First-principles data

dissociation of adsorbed COH into adsorbed CO and H on Mo(321)
functional: rev-vdW-DF2
remark: this method missed its lab check
barrier height from the adsorbed reactant to the transition state: 0.48 eV